Simulation summary

- monoclinic Cd₆TeSSe₄ (space group Cm): revPBE (remark: doubtful: it includes the strain energy of another functional's geometry) mixing energy relative to Cd₃SSe₂ and Cd₃TeSe₂ in the Cm structure 1.740 meV per atom